First-principles data

atomic fluorine adsorbed on copper (111) was studied in detailed balance with unit sticking on RPBE//rev-vdW-DF2 (remark: the same calculation in rev-vdW-DF2 missed its lab check on binding energies), where its log10 k_des(200 °C) in s⁻¹ equals -22.4, its log10 k_des(300 °C) in s⁻¹ equals -16.0 and its log10 k_des(400 °C) in s⁻¹ equals -11.5. Within detailed balance with unit sticking on r2SCAN+rVV10//rev-vdW-DF2, Ir(C2H4)2(acac) adsorbed on Ir(111) (acac: acetylacetonate) (remark: the same calculation in rev-vdW-DF2 missed its lab check on binding energies) is found to have a log10 k_des(200 °C) in s⁻¹ of -12.2, a log10 k_des(300 °C) in s⁻¹ of -6.6 and a log10 k_des(400 °C) in s⁻¹ of -2.6. Within detailed balance with unit sticking on optB88-vdW//rev-vdW-DF2, Al/Sc-terminated Al₃Sc(111) with adsorbed AlH₂Br (remark: the same calculation in rev-vdW-DF2 missed its lab check on binding energies; some starts fell apart, so it may be short-lived) is found to have a log10 k_des(200 °C) in s⁻¹ of -1.3, a log10 k_des(300 °C) in s⁻¹ of 1.8 and a log10 k_des(400 °C) in s⁻¹ of 3.9. Al/Rh-terminated RhAl(110) with adsorbed AlH(CH₃)₂ was studied in detailed balance with unit sticking on RPBE//rev-vdW-DF2 (remark: the same calculation in rev-vdW-DF2 missed its lab check on binding energies; a bond is so stretched that an adsorbate may be little more than its pieces), where its log10 k_des(200 °C) in s⁻¹ equals -0.5, its log10 k_des(300 °C) in s⁻¹ equals 2.5 and its log10 k_des(400 °C) in s⁻¹ equals 4.6. Within detailed balance with unit sticking on optB88-vdW//rev-vdW-DF2, SiI₃CH₃ adsorbate on NbSi₂(101̄2), Si-terminated (remark: the same calculation in rev-vdW-DF2 missed its lab check on binding energies; an adsorbed state has a lower form, perhaps behind a barrier) is found to have a log10 k_des(200 °C) in s⁻¹ of 9.1, a log10 k_des(300 °C) in s⁻¹ of 10.5 and a log10 k_des(400 °C) in s⁻¹ of 11.4. the CH₂CO/Ru(0001) adsorption system was studied in detailed balance with unit sticking on RPBE//rev-vdW-DF2 (remark: the same calculation in rev-vdW-DF2 missed its lab check on binding energies), where its log10 k_des(200 °C) in s⁻¹ equals 6.7, its log10 k_des(300 °C) in s⁻¹ equals 8.6 and its log10 k_des(400 °C) in s⁻¹ equals 9.9. TiF₄ adsorbed on the TiSi₂ (131) facet terminated by silicon and titanium (C54 structure, a axis shortest, c axis longest) was studied in detailed balance with unit sticking on RPBE//rev-vdW-DF2 (remark: the same calculation in rev-vdW-DF2 missed its lab check on binding energies; some starts fell apart, so it may be short-lived), where its log10 k_des(200 °C) in s⁻¹ equals 0.4, its log10 k_des(300 °C) in s⁻¹ equals 3.1 and its log10 k_des(400 °C) in s⁻¹ equals 5.1. SiClF₃ on (110)-oriented tetragonal MoSi₂ with a mixed Mo/Si terminating layer was studied in detailed balance with unit sticking on rev-vdW-DF2 (remark: this method missed its lab check on binding energies), where its log10 k_des(200 °C) in s⁻¹ equals 11.5, its log10 k_des(300 °C) in s⁻¹ equals 12.2 and its log10 k_des(400 °C) in s⁻¹ equals 12.6. N₂H₄ on β-Mo₂N(001) with both Mo and N atoms in the terminating layer was studied in detailed balance with unit sticking on rev-vdW-DF2 (remark: this method missed its lab check on binding energies), where its log10 k_des(200 °C) in s⁻¹ equals -1.1, its log10 k_des(300 °C) in s⁻¹ equals 2.0 and its log10 k_des(400 °C) in s⁻¹ equals 4.3. Within detailed balance with unit sticking on optB88-vdW//rev-vdW-DF2, Ni/Si-terminated NiSi(111) with adsorbed CH₃CH(CH₃)NCHCHNH (remark: the same calculation in rev-vdW-DF2 missed its lab check on binding energies; the surface itself rearranges) is found to have a log10 k_des(200 °C) in s⁻¹ of -16.9, a log10 k_des(300 °C) in s⁻¹ of -10.4 and a log10 k_des(400 °C) in s⁻¹ of -5.9. Within detailed balance with unit sticking on optB88-vdW//rev-vdW-DF2, SiH3N(C(CH3)(NCH3))(CH3) adsorbed on Sc/Si-terminated ScSi(010) (axes c < a < b) (remark: the same calculation in rev-vdW-DF2 missed its lab check on binding energies) is found to have a log10 k_des(200 °C) in s⁻¹ of -6.0, a log10 k_des(300 °C) in s⁻¹ of -1.4 and a log10 k_des(400 °C) in s⁻¹ of 1.8. the SiH₃Cl/Mo(110) adsorption system was studied in detailed balance with unit sticking on RPBE//rev-vdW-DF2 (remark: the same calculation in rev-vdW-DF2 missed its lab check on binding energies; some starts fell apart, so it may be short-lived), where its log10 k_des(200 °C) in s⁻¹ equals -3.1, its log10 k_des(300 °C) in s⁻¹ equals 0.3 and its log10 k_des(400 °C) in s⁻¹ equals 2.6.